VSe2 (space group P-3m1), +0.75% biaxial strain in the (0001) plane | PBE+D3(BJ) | out-of-plane strain normal to (0001): -0.573 %
HfMoN2 (space group P-3m1) | LAK (remark: doubtful) | density of electronic states g(E) within roughly 0.2 eV on either side of the Fermi level: 0.440 states/eV per atom
Cd3MgZn2O6 (space group P31m) | r²SCAN | directionally averaged hole effective mass (harmonic mean): 0.551 m_0
CuAg3O2 (space group R-3m) | MACE-MPA-0 (machine-learned potential) | E_form: -0.27 eV per atom
LiV2O5 (space group Pmmn) | r²SCAN+rVV10 (remark: doubtful: it includes the strain energy of another functional's geometry) | E_form: -2.57 eV per atom
Ru5Pt (space group Pmmn) | GGA-PBEsol | density of electronic states g(E) within roughly 0.4 eV on either side of the Fermi level: 0.925 states/eV per atom
CuPt-ordered GaAlAs2 | GFN1-xTB (tight binding) | lowest optical-branch frequency at the BZ center (negative for an imaginary mode): 43.97 cm^-1
La3TiAl2O9 (space group P4/mmm) | GGA-PBEsol | E_form: -3.39 eV per atom